Computed values

| formula | space group | system | method | remark | result |
|---|---|---|---|---|---|
| Sr4Zr4O11 | P1 | Y substituting for Zr (site 4 of 4), 1 in 8 | BLYP | doubtful: it includes the strain energy of another functional's geometry | substitution energy -0.6 eV |
| Cs2SnSb2 | C2/c | - | RS-DDH | - | computed widest gap near the Fermi level 1.472 eV; computed gap between filled and empty levels 1.472 eV |